* Ga$_2$Al$_2$P$_3$Cl$_3$, (100) film, around 10 Å in thickness, indices relative to the ordered structure's axes, outermost P exchanged for As: DFT (LDA) ionization energy 5.47 eV